r²SCAN ΔSCF on r²SCAN+rVV10 geometries run on α-cristobalite SiO2(101) with 4.9 single silanols per nm², O atom (in C2H5OSb; bonded to C and Sb) of the adsorbed product of the step O-Sb(OEt)2* + H → O-Sb(OEt)* + EtOH (earlier: Sb(OEt)3 binds at O-H and loses OEt as EtOH), coverage 0.61 per nm² (remark: its lab check passed, but had no case like this; the product may have lower forms) finished: initial-state part of BE(O 1s) − BE(substrate O 1s) = -0.56 eV
r²SCAN ΔSCF on r²SCAN+rVV10 geometries run on bare (-111) surface of monoclinic HfO2, O atom (bonded to O and 2 Hf of the surface) of adsorbed atomic O, at a coverage of 0.76/nm² (remark: not checked against measurements) finished: initial-state contribution to the oxygen 1s chemical shift from oxygen with 2 bonded hydrogen neighbours in H2O vapour = 1.97 eV
r²SCAN ΔSCF on r²SCAN+rVV10 geometries run on β-Si3N4 (0001) surface without adsorbates, O atom (bonded to H and O, and to Si of the surface) of intact adsorbed H2O2, at a coverage of 0.67/nm² (remark: not checked against measurements; the surface is metastable, as it has a lower form; at best metastable, as a reacted form is lower) finished: O 1s CLS, initial-state component, relative to O bonded to H and O in H2O2(g) = 2.97 eV
PBEsol ΔSCF on HSE06 geometries run on SiO2 on Si0.75Ge0.25(001) pseudomorphic to Si, O atom (bonded to 2 Si at 1.63 to 1.66 Å with an angle of 130°; 3.4 Å from the defect's centre; 0.8 Å into the amorphous SiO2 from the interface) at a Si dangling bond (backed by three Si) (charge 0; spin moment 1 μB; 0.8 Å into the Si0.75Ge0.25 from the interface) in a stack (remark: atoms' shifts narrowly missed their lab check; one small model of the interface; the alloy is an ordered stand-in) finished: initial-state term of the O 1s XPS chemical shift, measured from the mean peak position within the amorphous SiO2 layer of the model without the defect = -0.07 eV, total minus initial-state O 1s BE shift, both measured from the mean line inside the amorphous SiO2 with the defect absent = -1.07 eV
r²SCAN ΔSCF on r²SCAN+rVV10 geometries run on (0001) face of wurtzite-structure ZnO after hydroxylation, carrying 5.6 OH bridges per nm², surface O atom (bonded to Mo of the adsorbate; 0.6 Å above the adsorbate-free surface's top heavy atom) beside intact adsorbed MoF6, at a coverage of 0.92/nm² (remark: its lab check passed, but had no case like this; the slab has an unscreened polarization field; partly dissociated, with a bond stretched by over 18%; the slab's own field lowers the top's lines by roughly 0.2 eV against the substrate's; a bond of the surface opens) finished: initial-state part of BE(O 1s) − BE(substrate O 1s) = 1.04 eV
r²SCAN ΔSCF on r²SCAN+rVV10 geometries run on OH/H-terminated Si(100)-(2×1) (one of each per dimer, all OH on the same side of the dimer row), O atom (in a molecule with no bond to the surface; bonded to C; accepting 2 H bonds from O) of intact adsorbed acetone, at a coverage of 0.85/nm² (remark: not checked against measurements; the surface is metastable, as it has a lower form; at best metastable, as a reacted form is lower) finished: initial-state part of the O 1s shift (relative to O bonded to C in gaseous acetone) = 1.77 eV
r²SCAN ΔSCF on r²SCAN+rVV10 geometries run on bare Si0.5Ge0.5(100) in the p(2×2) buckled-dimer reconstruction, O atom (bonded to C) of intact adsorbed CO2, at a coverage of 0.82/nm² (remark: not checked against measurements; one random arrangement of the alloy) finished: O 1s CLS in the initial-state approximation, relative to O bonded to C in isolated CO2 molecules = -1.95 eV
r²SCAN ΔSCF on r²SCAN+rVV10 geometries run on hydroxylated hexagonal La2O3(0001), with 10.0 OH per nm², surface O atom (bonded to H and 2 La, and to Al of the adsorbate; donating an H bond to O; 0.2 Å above the adsorbate-free surface's top heavy atom) beside the adsorbed product of the step O-H* + AlEt3 → O-AlEt2* + C2H6, coverage 0.83 per nm² (remark: its lab check passed, but had no case like this; one of several forms of this termination; the surface is metastable, as it has a lower form; the substrate's O line converged slowly; the product may have lower forms) finished: initial-state part of BE(O 1s) − BE(substrate O 1s) = 1.52 eV
r²SCAN ΔSCF run on α-quartz GeO2, yttrium-yttrium pair (Y(Ge)–Y(Ge)), charge 0, atom: O with 1 O at 1.47 Å, 1 Ge at 1.81 Å and 1 Y at 2.52 Å, part of the defect (remark: such values missed their lab check) finished: initial-state contribution to the O 1s core-level shift relative to the perfect crystal = 1.83 eV
r²SCAN ΔSCF run on β-Ga2O3, calcium-beryllium pair (Ca(Ga)–Be(Ga)), charge 0, on the Ga site with 4 O at 1.84 to 1.87 Å and the Ga site with 6 O at 1.94 to 2.08 Å, atom: O with 1 O at 1.51 Å, 1 Be at 1.72 Å, 1 Ga at 2.16 Å and 1 Ca at 2.40 Å, 1.7 Å from the defect (remark: such values missed their lab check) finished: initial-state component of the oxygen 1s XPS chemical shift, referenced to the same crystallographic site in the defect-free host = 2.01 eV
r²SCAN ΔSCF on r²SCAN+rVV10 geometries run on clean In0.5Ga0.5As(110) surface, O atom (bonded to C, and to Ga of the surface) of intact adsorbed HCOOH, at a coverage of 0.69/nm² (remark: not checked against measurements; the alloy is an ordered stand-in) finished: O 1s CLS in the initial-state approximation, relative to O bonded to C in isolated HCOOH molecules = 1.74 eV
r²SCAN ΔSCF on r²SCAN+rVV10 geometries run on (0001)-oriented α-Al2O3 with its surface hydroxylated to 15.3 bridging OH per nm², surface O atom (bonded to H and 2 Al, and to Fe of the adsorbate; donating 2 H bonds to O; 0.1 Å above the adsorbate-free surface's top heavy atom) beside the adsorbed product of the step Fe(CO)5 → Fe(CO)4* + CO, at a coverage of 0.73/nm² (remark: its lab check passed, but had no case like this; the product may have lower forms) finished: initial-state part of BE(O 1s) − BE(substrate O 1s) = 1.43 eV
PBEsol ΔSCF on HSE06 geometries run on SiO2 on the (0001) and (000-1) surfaces of 4H-SiC, O atom (bonded to 2 Si at 1.60 to 1.76 Å with an angle of 116°; 2.9 Å from the defect's centre; 0.4 Å into the amorphous SiO2 from the interface at the C face (000-1) of 4H-SiC) at a Si vacancy (charge -1; spin moment 1 μB; 1.4 Å into the 4H-SiC from the interface at the C face (000-1) of 4H-SiC) in a stack (remark: atoms' shifts narrowly missed their lab check; one small model of the interface; atoms move off their sites) finished: initial-state term of the O 1s XPS chemical shift, measured from the mean peak position within the amorphous SiO2 layer of the model without the defect = -1.13 eV, total minus initial-state O 1s BE shift, both measured from the mean line inside the amorphous SiO2 with the defect absent = -1.02 eV